monoclinic hafnium oxide, (Nb_Hf + Sc_Hf) complex, charge -1, spin 1/2, about C1 symmetry, nucleus: Nb with 7 O at 1.96 to 2.28 Å, part of the defect and with the most spin by HSE06 (remark: transition-metal guests' couplings missed their lab check; much of the isotropic part may be the PAW potential's error; the PAW potential put a test molecule's isotropic part far off; the orbital term is left out, and may be large) => ⁹³Nb isotropic hyperfine coupling constant -250 MHz
monoclinic ZrO2 [P21/c], Nb on Zr's site next to Si on Zr's site, charge 0, spin 1/2, about C1 symmetry, nucleus: Nb with 7 O at 2.00 to 2.51 Å, part of the defect and with the most spin by HSE06 (remark: transition-metal guests' couplings missed their lab check; much of the isotropic part may be the PAW potential's error; the PAW potential put a test molecule's isotropic part far off; the orbital term is left out, and may be large) => ⁹³Nb isotropic hyperfine coupling constant -259 MHz